Simulation summary

[ωB97X-D3(BJ)] the reactant complex of the gas-phase ligand exchange SiH2I2 + Al(CH3)2Cl → SiHClI2 + AlH(CH3)2, singlet: Al–H separation for the bond created by the reaction = 3.53 Å, Al-H MBO (bond formed on reaction) = 0.00